Simulation summary

conversion of surface-bound cyclo[C(CHCH<sub>3</sub>)CHCHCHCHCH] to cyclo[C(CHCH<sub>2</sub>)CHCHCHCHCH] by O adatoms, with OH* as co-product, on Mo(321) by optB88-vdW//rev-vdW-DF2 (remark: the same calculation in rev-vdW-DF2 missed its lab check) → activation energy relative to the separately adsorbed reactants 1.30 eV
the reaction Ru(EtCp)2* + O* → Ru(EtCp)* + cyclo[C(CH2CH3)(O)CHCHCHCH]* on Ru(0001) by optB88-vdW//rev-vdW-DF2 (remark: the same calculation in rev-vdW-DF2 missed its lab check; the path may rise further; only an estimate, as no saddle converged) → activation energy relative to the separately adsorbed reactants 1.21 eV